DFT (r2SCAN) predicts that Cu2HfMgTe4 in I-42m, No. 121 has a volume of 29.9 Å³/atom.